Simulation summary

With HISS, we obtain for NiRhBa2 (R3m) a magnetic moment per atom of 0.3 μB/atom.
With PBEsol, we obtain for the (0001) surface of Mn3Ga4 (R-3m) (13.0 Å film) a magnetic moment per atom of 1.0 μB/atom.
Calculations on the (11-20) surface of UAuSn (P63/mmc) (5.0 Å film) with r²SCAN yield a magnetic moment per atom of 1.1 μB/atom.
Calculations on the ZnIr3Fe2 (101) surface (P4/mmm) (5.2 Å film) with r²SCAN yield a magnetic moment per atom of 1.3 μB/atom.
With PBEsol, we obtain for the Fe2MnF8 (101) surface (I-42m) (4.3 Å film) (remark: not the ground state) a magnetic moment per atom of 1.2 μB/atom.
Calculations on the ordered Hf0.8Zr0.2Co (110) surface (P4/mmm) (4.4 Å film) with r²SCAN (remark: doubtful) yield a magnetic moment per atom of 0.1 μB/atom.
With PBEsol+U, we obtain for the Mn2TiO6 (10-10) surface (P-31m) (8.3 Å film) (remark: not the ground state) a magnetic moment per atom of 0.7 μB/atom.
With r²SCAN, we obtain for the AuPd3Cr (110) surface (C2/c) (8.6 Å film) (remark: not the ground state) a magnetic moment per atom of 0.8 μB/atom.
Calculations on the IrCs2OCl5 (001) surface (Cmcm) (8.6 Å film) with r²SCAN yield a magnetic moment per atom of 0.2 μB/atom.
With SOGGA, we obtain for the SnGa2Mn2 (10-10) surface (P-3m1) (11.3 Å film) a magnetic moment per atom of 1.2 μB/atom.
With HISS, we obtain for a thin film exposing the (110) face of ZnCaBa (about 11 Å thick, with Eu for the outermost Ba) a magnetic moment per atom of 1.3 μB/atom.
With PBEsol, we obtain for the Ni2Rh7 (10-10) surface (P-31m) (7.9 Å film) a magnetic moment per atom of 0.2 μB/atom.
Calculations on a (0001) film of HfSi2 (about 11 Å thick, with V for the outermost Hf) with PBEsol yield a magnetic moment per atom of 0.1 μB/atom.
With PBEsol+SOC, we obtain for Heusler InCu2Gd a magnetic moment per atom of 1.8 μB/atom.
With PBEsol, we obtain for the WVGe4 (110) surface (P4/mmm) (9.3 Å film) a magnetic moment per atom of 0.1 μB/atom.
Calculations on the CrInCs2I6 (110) surface (Fm-3m) (16.6 Å film) with PBEsol (remark: not the ground state) yield a magnetic moment per atom of 0.3 μB/atom.